Simulation summary

Q: What does rigid-ion Morse (force field) give for SnSiO4 (Pnc2)?
A: The shear modulus (Hill average) is 106.7 GPa, the Young's modulus (Hill average) is 266.2 GPa, the highest zone-centre vibration of the computed cell is 956.5 cm⁻¹, the Poisson's ratio (Hill average) is 0.247, the longitudinal speed of sound in a polycrystal is 7.572 km/s and the transverse speed of sound in a polycrystal is 4.388 km/s.

Task: estimate the GGA-PBE result for the (100) facet of orthorhombic ordered Ba<sub>0.5</sub>Ca<sub>0.5</sub>ZrO<sub>3</sub> (Imm2) (film thickness 11.8 Å) (remark: doubtful: the cells may differ in a second way, such as a distortion that only some of them made, so their differences needn't come from the stated change).
Answer: surface energy 0.92 J/m2

Task: estimate the PBE+D3(BJ) result for monoclinic Bi1 Sb1 Se1 Te2 (P2<sub>1</sub>/m).
Answer: lattice constant a 7.346 Å, lattice constant b 4.237 Å, lattice constant c 10.13 Å, density 7.214 g/cm³, mean distance to the nearest neighbour 2.984 Å and β of the conventional cell 103.9 °

Task: estimate the optB86b-vdW result for tetragonal WGe<sub>2</sub> (tungsten digermanide) (I4/mmm).
Answer: volume 15.2 Å³/atom

Task: estimate the r²SCAN+rVV10 result for a 2D sheet of ordered Sn<sub>0.5</sub>Ge<sub>0.5</sub>Te<sub>0.5</sub>Se<sub>0.5</sub> (remark: doubtful).
Answer: electron affinity 3.60 eV

Q: What does GGA-PBEsol give for yavapaiite-type BaGeP2O8 (C2/m)?
A: The lattice constant a is 7.979 Å, the lattice constant b is 5.104 Å and the lattice constant c is 7.711 Å.

Q: What does r²SCAN+D3(BJ) give for trigonal Cl2 Cu1 Na1 (P3m1) (remark: doubtful)?
A: The hole mass (harmonic mean over directions) is 1.436 m_e.

Q: What does GGA-PBEsol give for As<sub>Si</sub> (site 1 of 11) in rhombohedral Ge3 Si11 (R3m) (1/33 substitution)?
A: The lattice constant a is 3.886 Å, the lattice constant c is 66.42 Å, the mean distance from the doped site to its 4 nearest neighbours is 2.438 Å and the change in volume per atom is 0.084 %.

Q: What does HSE06@PBE give for the (10-10) surface of In3AlGa2N6 (P31m) (15.2 Å film)?
A: The ionization energy is 6.03 eV.

Task: estimate the PET-OMat-S (machine-learned potential) result for cubic Ga4 N3 P1 (P-43m).
Answer: volume 13.8 Å³/atom

Task: estimate the MACE-MPA-0+D3(BJ) (machine-learned potential) result for cubic Ba2 O6 Sn1 Ti1 (Fm-3m).
Answer: formation energy -2.89 eV/atom

Q: What does GGA-PBE give for cubic Ag3 Nb1 S4 (P-43m)?
A: The hole mass (harmonic mean over directions) is 0.793 m_e, the shear modulus (Hill average) is 12.18 GPa, the Young's modulus (Hill average) is 31.14 GPa, the elastic constant C11 is 52.82 GPa, the elastic constant C12 is 8.71 GPa and the elastic constant C44 is 8.00 GPa.

Task: estimate the MACE-MPA-0 (machine-learned potential) result for InGa4As5 (R3m).
Answer: formation energy -0.31 eV/atom

Task: estimate the LDA result for tetragonal B3 P2 Sb1 (I-4m2).
Answer: mean electron effective mass 0.34 m_e

Measurements on ZnSe0.5Te0.5 (alloy, F-43m) find a band gap of 2.3 eV.
Task: estimate the GGA-PBE result for trigonal ordered ZnSe<sub>0.5</sub>Te<sub>0.5</sub> (P3m1).
Answer: theoretical band gap 0.44 eV

Q: What does PBE+rVV10L give for rhombohedral Bi1 Na4 Sb3 Se8 (R-3m) (remark: doubtful: it includes the strain energy of another functional's geometry)?
A: The formation energy is -0.66 eV/atom.

Task: estimate the PBE+D3(BJ) result for Se<sub>Ga</sub><sup>0</sup> (next to 1 Ga and 3 Se) in hexagonal ordered GaSe<sub>0.5</sub>S<sub>0.5</sub> (P6<sub>3</sub>mc) (biaxially strained by -1.5% in the (0001) plane, cell of 32 atoms).
Answer: mean outward shift of the defect site's first shell of neighbours 0.241 Å and largest shift of a host atom 1.164 Å

Q: What does GGA-PBE give for Zr<sub>La</sub> in tetragonal Ge2 La1 Pd2 (I4/mmm) (1/5 substitution)?
A: The density of states within about 0.4 eV of the Fermi level is 0.564 states/eV per atom.

Task: estimate the GGA-PBEsol result for triclinic ordered In<sub>0.25</sub>Ga<sub>0.75</sub>P<sub>0.75</sub>Sb<sub>0.25</sub> (P1).
Answer: volume 23.3 Å³/atom

Experiment gives AlAs (F-43m) an ionisation energy of 6 eV.
Q: What does RPBE+D3 give for the (11-20) facet of wurtzite aluminum arsenide (P6<sub>3</sub>mc) (film thickness 4.0 Å)?
A: The ionization energy is 5.64 eV.

Q: What does GGA-PBEsol give for the (11-20) facet of trigonal As1 Ga1 In2 Sb2 (P3m1) (film thickness 4.4 Å)?
A: The electron affinity is 3.77 eV.

Task: estimate the MACE-MPA-0 (machine-learned potential) result for monoclinic Ge1 N2 O1 Ti1 (Cm).
Answer: formation energy -1.24 eV/atom

Q: What does rVV10 give for V<sub>C</sub><sup>0</sup> (site 4 of 4) in monoclinic ordered Sn<sub>2.5</sub>Ge<sub>0.5</sub>C<sub>2</sub> (Cm) (periodic cell with 30 atoms)?
A: The density of states within about 0.4 eV of the Fermi level is 0.236 states/eV per atom.

Task: estimate the WC result for the (010) surface of WMoSi4 (Cmmm) (15.8 Å film).
Answer: density of states within about 0.2 eV of the Fermi level 0.329 states/eV per atom